First-principles data

trigonal MgCd2Hg3Te6 (space group P3m1) | TASK | effective mass of electrons 0.07 mₑ
antiperovskite tetramanganese nitride (space group Pm-3m), uniaxial strain ∥ [001]: +1% | PET-OMat-S (machine-learned potential) | lowest ω_opt(Γ) (< 0 if imaginary) 77.85 cm-1
ScAuS2 (space group R3m) | WC (remark: doubtful: it includes the strain energy of another functional's geometry) | relative energy vs. the R-3m polymorph 88.72 meV per atom
trigonal TaWTi2S8 (space group P3m1) | r2SCAN+D3(BJ) | lowest ω_opt(Γ) (< 0 if imaginary) 16.49 cm-1